ωB97M-V/SMD//B3LYP-D4 gives the intermediate in the aqueous cleavage of the In-O bond of In(OH)F(H2O)-OIn(OH)2(H2O) (a cluster model of In2O3) by H2O2 (keeping its O-O bond) (3 further explicit waters, etchant at 1 mol/L, a path on which the metal first binds the new group; at this point: with the bond whole and a new group other than water on the metal) a WBI of the In–O bond to the leaving group of 0.35, a charge of the central In in Knizia's intrinsic atomic orbital scheme of 1.58 e and an IAO partial charge of the leaving oxygen atom of -0.90 e.